Calculated properties

| Crystal | Symmetry | System | Method | Remark | Result |
|---|---|---|---|---|---|
| Ag | #225 | La solute atom at an Ag lattice site, coherent TB on (111), | PBEsol on rescaled r²SCAN geometries (VASP) | not checked against measurements | E$_{seg}$ at the site nearest the fault plane, negative for binding -0.020 eV; segregation energy at the lowest-energy site near the fault (negative = bound) -0.030 eV |
| α-cristobalite SiO$_2$(101) surface with 4.9 single silanol groups per nm² | - | gain peak (mostly the symmetric C-H stretch of CH3 bonded to C) in the infrared difference spectrum (after less before, reacting groups only, field normal to the surface, 20 cm-1 line width) of the step O-H* + Hf(MeCp)2Me(OMe) → O-Hf(MeCp)Me(OMe)* + MeCpH, cell covering 1.6 square nanometres | r²SCAN+rVV10 | such values missed their lab check in r2SCAN+rVV10; the product may have lower forms | harm. freq. 3015 cm⁻¹ |
| Ga-Zn-O in the amorphous phase (Ga:Zn at. ratio 2:1) | - | O atom (bonded to 3 Ga at 1.84 to 1.91 Å), undefected host, quenched structure no. 3 | r²SCAN with semicore states | such values missed their lab check; a learned potential made the glass | C_Q(¹⁷O) 4.84 MHz |
| reaction Ru(MeCp)2* → Ru(cyclo[C(CH2)CHCHCHCH])(MeCp)* + H* on Ru(0001) precovered with 7.5 NH per nm² | - | 1.59 nm² of surface per periodic cell | r²SCAN+rVV10//rev-vdW-DF2 | the same calculation in rev-vdW-DF2 missed its lab check on clean surfaces' barriers; the layer has a lower arrangement that the search missed; any barrier to entering the layer is left out | E$_{TS}$ − E(gas-phase reactant) -0.37 eV |
| adsorbate-free hexagonal La$_2$O$_3$(0001) | - | surface O atom (bonded to O and 3 La; 1.5 Å below the adsorbate-free surface's top heavy atom) beside reacted XeF2 (split into Xe (on La) and 2 × F (on La)), at a coverage of 0.83/nm² | r²SCAN ΔSCF on r²SCAN+rVV10 geometries | its lab check passed, but had no case like this; the substrate's O line converged slowly; other products may be lower; a little less sure, as it converged slowly | O 1s CLS relative to the substrate component 2.97 eV; ΔBE_final(O 1s) vs. substrate peak 0.42 eV |
| 2H-AlN | - | beryllium–beryllium complex (Be$_{\mathrm{Al}}$–Be$_{\mathrm{Al}}$), charge -1, spin 1/2, about Cs symmetry, nucleus: N with 1 Be at 1.71 Å and 3 Al at 1.88 Å, 3.22 Å from the atom with the most spin | PBEsol on HSE06 geometries | - | ¹⁴N isotropic hyperfine coupling constant 1.46 MHz; axial part b of the ¹⁴N hyperfine interaction (A∥ = a$_{iso}$ + 2b) 1.39 MHz; C$_Q$(¹⁴N) -0.32 MHz; spin density integrated over the atom's Voronoi cell 0.025 electrons |
| rearranged form of bare monoclinic HfO2(001), then modified (added HCl: 0.9 per nm²) | - | recoil ejection of H from the surface, PKA: outermost H with 1 H–O bond to the surface, E$_{PKA}$ = 5.566 eV, direction: outward normal, cell: 1.06 nm², temperature: 0 K, one trajectory | r²SCAN molecular dynamics | - | magnetic moment from the spin density inside the H's atomic spheres at a simulation time of 1.82 fs 0.00 μ_B; magnetic moment from the spin density inside the H's atomic spheres at a simulation time of 4.69 fs 0.27 μ_B; magnetic moment from the spin density inside the H's atomic spheres at a simulation time of 9.85 fs 0.35 μ_B; magnetic moment from the spin density inside the H's atomic spheres at a simulation time of 17.45 fs 0.38 μ_B |
| tetragonal O$_3$SrTi | - | technetium substitutional on titanium, charge +2, spin 1/2, about C1 symmetry, nucleus: O with 1 Tc at 1.88 Å, 1 Ti at 2.10 Å and 2 Sr at 2.75 to 2.76 Å, 1.88 Å from the atom with the most spin | PBEsol on HSE06 geometries | some of the distortion may be the host's own | isotropic ¹⁷O hyperfine constant A$_{iso}$ -1.09 MHz; anisotropic part b of the ¹⁷O hyperfine interaction (A∥ = a$_{iso}$ + 2b) -14.3 MHz; spin density integrated over the atom's Voronoi cell 0.096 electrons |
| SiHI$_2$ adsorbed on (112)-oriented, Si-terminated tetragonal MoSi$_2$ after prior adsorption of 8.1 Cl atoms/nm² | - | 1.24 nm² of surface per periodic cell | r²SCAN+rVV10//rev-vdW-DF2 | the same calculation in rev-vdW-DF2 missed its lab check on clean surfaces; the surface itself rearranges; the layer rearranges into a higher form than its reference, and a lower one may exist; the layer has a lower arrangement that the search missed; may include a further rebuilding of the surface | formation energy (gas-phase references: HI, SiH$_4$, H$_2$) -0.95 eV |
| gaseous MoEt | - | name: ethylmolybdenum | binary-encounter-Bethe (BEB) theory on G0W0 levels//ωB97X-D3(BJ) | not checked against measurements | maximum total electron-impact ionization cross section 14.1 Å²; electron energy at the ionization cross section maximum 63 eV |
| one N$_2$ molecule on suspended monolayer h-BN containing a four-atom pore of one N and its three neighbours, edged by 6 atoms each terminated with one H | - | - | transition-state theory on rev-vdW-DF2 on r²SCAN+rVV10 geometries | not checked against measurements; rough, by a factor of ten or more; no tunnelling | log10(rate/s⁻¹) for single-pore barrier crossing from the gas (p = 1 bar, T = 25 °C) -18.8; log10(rate/s⁻¹) for single-pore barrier crossing from the gas (p = 1 bar, T = 400 °C) -5.5 |
| amorphous In-Ga-Zn oxide (In:Ga:Zn = 2:3:1) | - | O atom (bonded to 2 Ga; to 3 Ga without the defect; 1.68 Å from the defect) at interstitial H (charge -1; as a hydroxyl; nearest metals Ga at 2.3 Å, Zn at 2.5 Å, In at 2.6 Å, Ga at 3.1 Å and In at 3.1 Å) | r2SCAN | such values missed their lab check; a learned potential made the glass; metals trap two of the electrons, and in HSE06 such forms are almost never as stable as charge +1; includes a lasting rearrangement of the glass | C_Q(¹⁷O) -4.40 MHz; quadrupolar asymmetry 0.89 |
| In-Ga-O in the amorphous phase (In:Ga at. ratio 1:1) | - | O atom (bonded to 2 In and 1 Ga at 1.88 to 2.13 Å), undefected host, quenched structure no. 7 | r²SCAN with semicore states | such values missed their lab check; a learned potential made the glass | C_Q(¹⁷O) 6.47 MHz |
| cubic O$_3$Y$_2$ | #206 | germanium–oxygen complex (Ge$_{\mathrm{Y}}$–O$_{\mathrm{i}}$), charge 0, spin 1/2, on the Y site with 6 O at a mean 2.28 Å, about C1 symmetry, nucleus: O with 1 Ge at 1.81 Å and 3 Y at 2.33 to 2.44 Å, 4.92 Å from the atom with the most spin | r²SCAN on HSE06 geometries | this charge is never the stable one | e²qQ/h for ¹⁷O -4.67 MHz; spin density integrated over the atom's Voronoi cell 0.018 electrons |
| vacant indium site near the boundary between the Al$_2$O$_3$ overlayer and arsenic-terminated In$_{0.5}$Ga$_{0.5}$As(001) | - | 8.4 Å into In$_{0.5}$Ga$_{0.5}$As from interface 2, lower As-terminated (001) In$_{0.5}$Ga$_{0.5}$As against Al$_2$O$_3$, site bonded to 4 As | HSE06 | one site in one model; the defect moves or rebonds away from this site; not converged with the cell's size; a broken-symmetry spin state; this method missed its lab check | effective Hubbard correlation energy U of the defect at charge 0 -0.56 eV |
| [Ru(HO$_2$)$_3$(H$_2$O)$_3$]⁺(aq) | - | octahedral, singlet, ligand bound by 3 O, protonated at O ×3; ligand, in any protonation state: peroxide | ωB97M-V/SMD//B3LYP-D4 with 12 explicit outer waters | - | intrinsic atomic orbital charge summed over the explicit outer waters 0.51 e |
| carbon adatom on molybdenum (211) | - | - | transition-state theory on RPBE with r²SCAN+rVV10's prefactor | the same calculation in r2SCAN+rVV10 missed its lab check on barriers | Γ$_{hop}$ per path in the second easiest direction at 25 °C 0.00048 s⁻¹; Γ$_{hop}$ per path in the second easiest direction at 100 °C 0.85 s⁻¹; Γ$_{hop}$ per path in the second easiest direction at 250 °C 4300 s⁻¹; Γ$_{hop}$ per path in the second easiest direction at 400 °C 480000 s⁻¹ |
| amorphous oxide with a metal composition of In:Ga:Zn = 2:1:2 | - | H on metal at an O vacancy holding one H (charge -1; with two electrons trapped on metals) | HSE06 on r²SCAN geometries | such values missed their lab check, which had only other elements; a learned potential made the glass; most sites may ionize in a larger cell; some sites aren't minima in HSE06; some sites include a lasting rearrangement of the glass; most sites are probably less stable than at charge +1 | ²H NQCC magnitude abs(C_Q), averaged over the 5 sites where it is bonded to 2 In and 1 Zn 0.047 MHz; mean magnitude of the nuclear quadrupole coupling constant C_Q of ²H over the 3 sites bonded to 2 Zn 0.065 MHz |
| CH$_4$* ⟶ CH$_3$* + H* on a 5.4 nm⁻² CH$_3$-precovered, Si-terminated CoSi$_2$(111) surface | - | 1.12 nm² of surface per periodic cell | harmonic transition-state theory on r²SCAN+rVV10//rev-vdW-DF2 | the same calculation in rev-vdW-DF2 missed its lab check on clean surfaces' barriers; the surface itself rearranges | log10 k$_{fwd}$ (s⁻¹) at 200 °C -2.4; log10 k$_{fwd}$ (s⁻¹) at 300 °C -0.2; log10 k$_{fwd}$ (s⁻¹) at 400 °C 1.3; log₁₀ of the reaction probability per gas-surface collision at 300 °C, without blocking by the layer -11.7 |
| amorphous In-Ga-Zn oxide (In:Ga:Zn = 2:1:1) | - | O atom (bonded to 3 In and 1 Zn; 3.25 Å from the defect) at an O vacancy (charge 0; the missing O was bonded to 3 In and 1 Zn; nearest metals Zn at 1.5 Å, In at 2.1 Å, In at 2.1 Å, In at 2.6 Å and In at 3.5 Å) | LAK on r²SCAN geometries | such values missed their lab check; a learned potential made the glass; it may ionize in a larger cell | C_Q(¹⁷O) 2.70 MHz |
| 3C-CSi | - | cadmium substitutional on silicon, net charge -2 e | PBEsol (partly with r²SCAN force constants) + T-matrix | not checked against measurements; the defect's scattering is probably a little low; a charged defect's resonance can depend on the cell's size; from a small supercell, whose images affect the defect strongly | lowest frequency of resonant phonon scattering, identified from phase shifts, sharp or broad 3.9 THz |
| (0001)-oriented beta-Si$_3$N$_4$ with surface concentrations of 6.0 NH$_2$/nm2 and 6.0 NH/nm2 | - | reaction N-H* + BF3 → N-BF2* + HF (first ligand exchange), calculated in a cell of 1.50 square nanometers | HSE06-D3(BJ)//r²SCAN+rVV10 with a CCSD(T) cluster correction | not checked against measurements | ΔE$_{ads}$ of the pre-reaction complex (negative when bound) -1.39 eV; final-state energy with the by-product desorbed, referenced to the isolated reactants 0.02 eV; ΔE (separated reactants → adsorbed products, before desorption) -0.15 eV; ΔE for desorption of the volatile product 0.18 eV |
| clean Cu(100) | - | surface Cu atom (bonded to 8 Cu, and to Si of the adsorbate; level with the adsorbate-free surface's top heavy atom; one of 2 alike) beside the adsorbed product of the step SiH2Cl2 → SiH2Cl* + Cl*, at a coverage of 0.99/nm² | r²SCAN on r²SCAN+rVV10 geometries | the product may have lower forms | ground-state QTAIM charge of Cu -0.04 e; atoms-in-molecules (AIM) charge on Cu with the core vacancy present and its charge counted 0.45 e |
| reaction Al(CH$_3$)F* → Al(CH$_3$)* + F* on Al-terminated D023-ZrAl$_3$(110) | - | - | harmonic transition-state theory on rev-vdW-DF2 | this method missed its lab check on barriers | log10 k$_{fwd}$ (s⁻¹) at 200 °C 8.5; log10 k$_{fwd}$ (s⁻¹) at 300 °C 9.3; log10 k$_{fwd}$ (s⁻¹) at 400 °C 9.9; 300 °C reverse rate constant per site at unit coverages, log10(k/s⁻¹) 10.7 |
| amorphous ZrO2 | - | reaction Zr-O + H2S → Zr-SH + H-O of one molecule with one Zr-O bond, at one 2.04 Å bond picked as typical, with the attacked Zr bonded to 6 O, and the leaving O to 3 Zr at angles of 106° and 142° to the bond | r²SCAN on r²SCAN+rVV10 geometries | barely checked against measurements; a learned potential made the glass; other bonds change too; probably about 0.2 eV too low, to judge by coupled cluster on molecules; the search is unsure in glasses with a metal; the attacked bond doesn't fully break | barrier height ΔE‡ relative to the infinitely separated molecule and glass 3.34 eV; barrier height from the molecule's lowest-energy configuration adjacent to the bond 0.69 eV |
| ordered GeSe$_{0.25}$S$_{0.75}$ | #2 | silicon substitutional on sulfur, ordered-alloy cell, site 2i, Ge coordination number 3, mean interatomic distance to these Ge atoms 2.44 Å | r²SCAN+rVV10 | - | distance between Si and its nearest neighbor Ge in the -1 charge state 2.45 Å; distance of the Si atom from the lattice site, charge -1 0.15 Å; distance between Si and its nearest neighbor Ge in the -2 charge state 2.45 Å; distance of the Si atom from the lattice site, charge -2 0.11 Å |
| Ga-Zn-O in the amorphous phase (Ga:Zn at. ratio 1:2) | - | O atom (bonded to 1 Ga and 2 Zn; 2.55 Å from the defect) at interstitial H (charge -1; as H on metal; nearest metals Zn at 1.7 Å, Zn at 1.8 Å, Zn at 1.9 Å, Zn at 2.6 Å and Zn at 3.3 Å) | LAK on r²SCAN geometries | such values missed their lab check; a learned potential made the glass; usually not the lowest form at this charge | C_Q(¹⁷O) 4.38 MHz |
| clean Si(100)-p(2×2) surface with asymmetric dimers | - | Mo atom (bonded to 2 O and 2 Cl) of intact adsorbed MoO2Cl2, at a coverage of 0.85/nm² | r²SCAN on r²SCAN+rVV10 geometries | at best metastable, as a reacted form is lower; less sure, as electrons probably drifted into a level that the hole pulls down | atoms-in-molecules (AIM) charge on Mo with the core vacancy present and its charge counted 1.70 e; site-resolved Mo spin moment after core-hole creation 2.10 μ_B; adsorbate Bader electron gain in the core-hole state (overstates charge transfer) 0.89 |
| single Al adatom at an Zn-substituted A-type step of Al(111), with every second edge atom replaced by Zn | - | - | PBEsol | the same calculation in r2SCAN+rVV10 missed its lab check on metal adatoms; the adatom is metastable, as it's lower once it enters or rearranges the surface; the added element's arrangement is assumed | E$_{ad}$ at the lower side of the step edge (isolated-atom reference, negative = stable) -3.690 eV |
| gas-phase reaction Ta(CH$_3$)$_2$(NH$_2$)Cl$_2$ + NH$_3$ → Ta(CH$_3$)(NH$_2$)$_2$Cl$_2$ + CH$_4$ | - | - | PBE0-D3(BJ)//ωB97X-D3(BJ) | the same calculation in ωB97M-V missed its lab check on activation energies | enthalpy barrier at 298 K with respect to the free reactants on the singlet potential energy surface 44.3 kJ mol⁻¹ |
| near-interface H interstitial in the o-HfO$_2$(100)/a-SiO$_2$ stack | - | 1.0 Å into the amorphous SiO2 from interface 2, bonded to 1 O at charge +1, bonded to 1 Hf + 1 Si at charge -1, Fermi level at the VBM of orthorhombic HfO2, against H2 molecules | r2SCAN | one site in one model; the H stays a proton, with its electrons on the stack's own atoms; not checked against measurements | E$_{form}$(q = 0) 1.10 eV |
| amorphous In$_2$O$_3$ (a-In$_2$O$_3$) | - | In atom (bonded to 5 O; to 6 O without the defect; 3.84 Å from the defect) at interstitial H (charge +1; as a hydroxyl; nearest metals In at 2.4 Å, In at 2.4 Å, In at 2.5 Å, In at 2.7 Å and In at 3.5 Å) | HSE06 on r²SCAN geometries | such values missed their lab check, which had only other elements; a learned potential made the glass; the structure isn't a minimum in HSE06 | ¹¹⁵In quadrupolar coupling constant C_Q 171 MHz |